Simulation summary

RPBE ΔSCF on r²SCAN+rVV10 geometries predicts that a Mo atom (in ClMoO2; bonded to 2 O and Cl, and to O and W of the surface) of the adsorbed product of the step MoO2Cl2 → MoO2Cl* + Cl* on half-monolayer (2×1) phase of O in triply coordinated sites on W(110) (0.88 nm⁻² coverage) (remark: not checked against measurements; the product may have lower forms; less sure for a transition metal in a compound) has a vacuum-referenced Mo 3d5/2 binding-energy shift (work function of the adsorbate-free surface added) vs. gas-phase MoO2Cl2 (Mo bonded to 2 O and 2 Cl) of -4.94 eV.

HSE06 on r²SCAN geometries gives AlAs (F-43m) with 6.25% of the As atoms replaced by Te (1.4×10²¹ cm⁻³) (regularly spaced neutral dopants, constrained to the pristine r2SCAN cell, no SO coupling) (remark: this method missed its lab check) a calculated doping-induced change in the separation of the host-like conduction and valence band edges of -0.037 eV.

optB88-vdW//rev-vdW-DF2 gives the surface reaction AlHCl2* → AlCl2* + H* on aluminum-terminated D023-ZrAl3(110) (remark: this method puts whole depositions too far uphill) a reaction energy with each species adsorbed separately of 0.17 eV.

G0W0@ωB97X-D3(BJ)//ωB97X-D3(BJ) gives gaseous Y(allyl)3 (name: tris(allyl)yttrium) (remark: not checked against measurements) a BE of occupied level 1 (levels counted from the highest, degeneracies grouped) of 7.5 eV, a BE of occupied level 2 (levels counted from the highest, degeneracies grouped) of 7.9 eV, a BE of occupied level 3 (levels counted from the highest, degeneracies grouped) of 11.0 eV, a BE of occupied level 4 (levels counted from the highest, degeneracies grouped) of 11.8 eV, a BE of occupied level 5 (levels counted from the highest, degeneracies grouped) of 12.8 eV and a BE of occupied level 6 (levels counted from the highest, degeneracies grouped) of 13.2 eV.

PBEsol on HSE06 geometries predicts that a Bi-vacancy complex in Ge-I (at the measured lattice, charge -2, spin 1/2, about Cs symmetry, nucleus: Bi with 4 Ge at 2.73 to 3.20 Å, part of the defect, 3.29 Å from the atom with the most spin) (remark: probably depends on the cell's size; sensitive to the k-mesh; the isotropic part lacks core polarization) has an isotropic ²⁰⁹Bi hyperfine coupling a of -32.1 MHz and an anisotropic ²⁰⁹Bi hyperfine constant b (A∥ = a + 2b) of -1.17 MHz.

ωB97X-D3(BJ) predicts that the ligand-exchange reaction B(CH3)3(g) + SiH3N(CH3)2(g) → B(CH3)2(N(CH3)2)(g) + SiH3CH3(g) has a B-N bond length in the first product (bond formed by the reaction) of 1.41 Å, a Mayer bond order of the first product's new boron–nitrogen bond of 1.37, a first product's Hirshfeld charge on boron of 0.17 e, a Si-C distance (new bond, second product) of 1.87 Å, a Mayer bond order of the new Si-C bond in the second product of 1.10 and a Hirshfeld charge of the silicon atom in the second product of 0.31 e.

PBEsol predicts that a Si adatom on Ir(110) has a shortest interatomic distance to Ir at the top of the lowest hopping barrier of 2.27 Å, an adatom z coordinate at the saddle point of the easiest hop, with the clean surface's topmost atom at z = 0 of 1.07 Å, a QTAIM (Bader) charge at the saddle point of the lowest-barrier hop of 1.10 e and an unsigned Hirshfeld spin moment of the adatom in the transition state for the easiest hop of 0.00 μ_B.

r2SCAN gives the 18 non-hydroxyl O atoms (those within 4 Å of the defect) at an O vacancy holding two H (charge +2; as one H on metal and a hydroxyl; the missing O was bonded to 4 In; nearest metals In at 1.9 Å, In at 2.0 Å, In at 2.4 Å, In at 2.6 Å and In at 3.3 Å) in non-crystalline In-Zn oxide of metal composition In:Zn = 2:1 (remark: not checked against measurements; a learned potential made the glass; includes a lasting rearrangement of the glass; without the cell's charged background, about 0.2 eV higher per unit of positive charge) a mean O 1s ΔBE (initial state, same atoms, defective minus defect-free) of 0.17 eV.

PBEsol at r²SCAN's lattice predicts that a Li atom occupying a Ga lattice site in wurtzite GaN (charge -2, C3v symmetry, local vibrational mode: the 3rd highest of 7, 2-fold degenerate, in a phonon gap) (remark: its lab check passed, but had no case like this) has a harmonic vibrational wavenumber of 506 cm^-1.

HSE06 predicts that a Pt atom occupying a Mg lattice site in B1 MgO (charge +1, spin 1/2, about D4h symmetry, nucleus: Mg with 6 O at 2.07 to 2.15 Å, 3.01 Å from the atom with the most spin, mean of 8 alike) has a magnesium-25 quadrupole coupling constant eQV_zz/h of 2.28 MHz, an asymmetry parameter of the electric-field-gradient (EFG) tensor of 0.47 and an integrated spin magnetization in the atom's Voronoi volume of -0.002 electrons.

LC-ωPBE-D3(BJ)/SMD//B3LYP-D4 predicts that the aqueous cleavage of the Ge-Si bond of GeH2(SiH3)-SiH3 (a cluster model of SiGe) by HF with H3O⁺ (3 further explicit waters, etchant at 1 mol/L, its parts already together, dissociative path) (remark: this method missed its lab check; the change with temperature is unreliable; ωB97M-V's barriers for Ge and SiGe are far above those from measured etch rates) has a per-bond log10 TST rate (rate in s⁻¹) for 1 M preassociated etchant at T = 80 °C of -16.6.

PBEsol ΔSCF on r²SCAN+rVV10 geometries gives an Al atom (bonded to 3 Cl, and to F of the surface) of intact adsorbed AlCl3 on fluorinated m-HfO2(-111) at a coverage of 18.3 F atoms nm⁻² (0.76 nm⁻² coverage) (remark: its lab check passed, but had no case like this; the surface is metastable, as it has a lower form; its calibration, in a metal, may not carry over; a bond of the surface opens) a binding energy E_b of the aluminum 2p3/2 level with respect to the vacuum level of the surface without adsorbates (calibrated to one measured line) of 81.81 eV.

PBEsol on r²SCAN geometries gives vacancy-mediated migration of Nb in ZrC (Fm-3m) (on the Zr sublattice, in a pair with one Zr vacancy) (remark: not checked against measurements; a lower path may be missing; may be too low, as another hop didn't converge; activation energies built on it missed their lab check) a migration energy for three-dimensional diffusion of 4.98 eV and an E_saddle,max (solute hops) − E_min (solute–vacancy pair) of 4.98 eV.

r²SCAN on HSE06 geometries gives P on C's site next to P on Si's site in 4H-SiC (P63mc) (4H polytype, charge +1, spin 1/2, on the hexagonal site of C and the quasi-cubic site of Si, about Cs symmetry, nucleus: C with 4 Si at 1.88 to 1.89 Å, 4.49 Å from the atom with the most spin, mean of 2 alike) (remark: this charge is never the stable one; in a test radical the isotropic part was over 25% off the all-electron value) a ¹³C isotropic hyperfine parameter a_iso of 18.0 MHz and an axial component b of the carbon-13 hyperfine tensor (A∥ = a + 2b) of 0.75 MHz.

r²SCAN+rVV10 gives a substrate-free Hf0.5Zr0.5O2 film with a thickness of 6 cation layers, cut parallel to the (111) plane of the polar Pca21 crystal (polar axis c, Hf and Zr in alternate planes, 1×2 cell, with 2 × (OH⁻ added on the positive face and H⁺ added on the negative face), doped with 1 Si for Hf per 91 Å² cell, dopants in the outermost cation layer at the polarization's positive face) (remark: this method missed its lab check; includes a lasting rearrangement of the host) a segregation energy relative to the film center (negative = favorable) of -1.589 eV per Si.

r²SCAN+rVV10 gives a loss peak (mostly the O-H stretch of OH bonded to Si) in the infrared difference spectrum (after less before, reacting groups only, field normal to the surface, 20 cm-1 line width) of the step O-SiMe3* + HfCl4 → O-HfCl3* + SiMe3Cl (earlier: SiMe3(NMe2) binds at O-H and loses NMe2 as HNMe2) on alpha-cristobalite SiO2 (101) surface carrying 4.9 × 10¹⁴ single silanols/cm² (1.6 nm² per periodic cell) (remark: such values missed their lab check in r2SCAN+rVV10; the product may have lower forms) an ω_harm of 3794 cm^-1.